formula  space group  system  theory  remark  Ea of Hf net-transport diffusivity (not tracer) at 300 °C, ∥ c [eV]  lg D of Hf parallel to c at 100 °C, mass-transport diffusivity rather than tracer diffusivity, D in cm² s⁻¹  lg D of Hf parallel to c at 300 °C, mass-transport diffusivity rather than tracer diffusivity, D in cm² s⁻¹  lg D of Hf parallel to c at 400 °C, mass-transport diffusivity rather than tracer diffusivity, D in cm² s⁻¹  pre-exponential factor of the net-transport (non-tracer) diffusion coefficient of Hf along the c axis [cm²/s]  activation volume of the non-tracer, net-transport diffusivity of Hf in the [001] direction [atomic volumes]
intermetallic Al₃Hf  I4/mmm, #139  0.2 at.% excess Hf, D022 structure  r²SCAN + transition-state theory with r²SCAN vibrations  this method missed its lab check on diffusion in compounds; a lower path may exist  3.37  -48.4  -32.6  -28.2  0.001  0.78